First-principles data

[AM05] Si7Ge (space group Cm), neutral Ge vacancy (V_Ge), 32-atom cell, Ge-rich (remark: doubtful: it includes the strain energy of another functional's geometry): defect formation energy = 2.7 eV
[GGA-PBE] AlNiReLu (space group F-43m), neutral Al vacancy (V_Al), 32-atom cell, from the pure elements (remark: doubtful: it includes the strain energy of another functional's geometry): defect formation energy = 4.5 eV
[GGA-PBEsol] Ti2CN (space group P4/mmm), neutral Ti vacancy (V_Ti) (next to 4 C and 2 N), 32-atom cell, from the pure elements: defect formation energy = 6.8 eV
[GGA-PBE] Ge3Si7 (space group Cm), neutral Cu interstitial (Cu_i), 30-atom cell, Si-rich (remark: doubtful: it includes the strain energy of another functional's geometry): defect formation energy = 1.6 eV
[AM05] SiSn (space group Cm), neutral O interstitial, 30-atom cell, Si-rich (remark: doubtful: it includes the strain energy of another functional's geometry): defect formation energy = -3.5 eV
[GGA-PBEsol] GeSi4 (space group R3m), neutral Ge vacancy (V_Ge) (site 1 of 2), 30-atom cell, Si-rich: defect formation energy = 3.4 eV
[r²SCAN] GeHfO4 (space group P6_3mc), neutral O vacancy (V_O) (site 2 of 2), 36-atom cell, from the pure elements: defect formation energy = 4.4 eV
[GGA-PBE] cubic TaKO3, neutral O vacancy (V_O), 35-atom cell, from the pure elements: defect formation energy = 5.8 eV
[MACE-MPA-0 (machine-learned potential)] Be2ZnCd3Te6 (space group P1), neutral Te vacancy (site 4 of 6), 36-atom cell, from the pure elements: defect formation energy = 2.6 eV
[GGA-PBE] Pt3TiSSe7 (space group Pm), neutral Ti on the Se site (Ti_Se) (site 7 of 7), 24-atom cell, from the pure elements (remark: doubtful: it includes the strain energy of another functional's geometry): defect formation energy = 0.7 eV
[PET-MAD-S 1.6 (machine-learned potential)] Al4N2SbP (space group Pm), neutral Al vacancy (site 1 of 4), 32-atom cell, from the pure elements: defect formation energy = 0.8 eV
[r²SCAN] ZrTiN (space group Pmn21), neutral Ti-on-Zr antisite, 24-atom cell, from the pure elements: defect formation energy = 0.0 eV
[RPBE] HfSiC2 (space group R3m), neutral Hf vacancy (V_Hf), 28-atom cell, from the pure elements (remark: doubtful: it includes the strain energy of another functional's geometry): defect formation energy = 6.8 eV
[GGA-PBE] SnRb2O2 (space group P2_12_12_1), neutral Rb vacancy (V_Rb) (4-fold site), 40-atom cell, from the pure elements: defect formation energy = 2.2 eV
[GGA-PBE] Pb2ZrTiO6 (space group Pm), neutral O vacancy (next to 2 Ti), 30-atom cell, from the pure elements (remark: doubtful: it includes the strain energy of another functional's geometry): defect formation energy = 4.4 eV
[SCAN] TaSiAs (space group P4/nmm), neutral B interstitial (B_i), under +1% of biaxial strain in the (001) plane, 24-atom cell, from the pure elements (remark: doubtful: it includes the strain energy of another functional's geometry): defect formation energy = 2.6 eV
[PBE+D3(BJ)] Hf2N2ClBr (space group R3m), neutral Hf vacancy (V_Hf) (site 2 of 2), 24-atom cell, from the pure elements: defect formation energy = 12.0 eV
[PET-OMat-S (machine-learned potential)] Ga4SbAs3 (space group P3m1), neutral Ga vacancy (V_Ga) (site 4 of 4), 32-atom cell, from the pure elements: defect formation energy = 1.6 eV
[GGA-PBE] Ge3Sn2SiN8 (space group Pm), neutral Ge vacancy (site 3 of 3), 28-atom cell, from the pure elements (remark: doubtful: it includes the strain energy of another functional's geometry): defect formation energy = 7.5 eV
[TPSS] IrNb3 (space group Pm-3n), neutral Ir vacancy (V_Ir), 32-atom cell, Ir-rich (remark: doubtful: it includes the strain energy of another functional's geometry): defect formation energy = 5.3 eV
[LDA] ZrGeSb (space group P4/nmm), neutral Zr vacancy (V_Zr), 24-atom cell, from the pure elements: defect formation energy = 4.2 eV
[GGA-PBEsol] SnGeSSe (space group R3m), neutral Ge vacancy, 28-atom cell, from the pure elements (remark: doubtful: it relaxed to a cell whose proportions differ from the given one's by over 8%): defect formation energy = 0.5 eV
[PET-OMAD-S (machine-learned potential)] WMoSe2Te2 (space group P-6m2), neutral Se vacancy, 24-atom cell, from the pure elements (remark: doubtful: it includes the strain energy of another functional's geometry): defect formation energy = 3.2 eV
[GGA-PBE] body-centered cubic Nb, neutral lattice vacancy (V_Nb), 32-atom cell, from the pure elements: defect formation energy = 2.5 eV [measured: Nb (bcc, Im-3m): vacancy formation energy 2.65 eV]